Computed values

- Si(100)-(2×1) surface with every surface dimer terminated by one F per atom, etch step F(g) → F (on its neighbour Si), with the surface's Si-Si parted (the first reaction of F• near the C-Si back bond of (*Si)2CF2; once the site has reacted with 1 F2; C in place of the reacting Si atom), surface unit cell of 1.18 nm²: r²SCAN+rVV10 (remark: the path was followed in a higher electronic state) zero-point energy correction to the reaction energy, from separated reactants to product 0.05 eV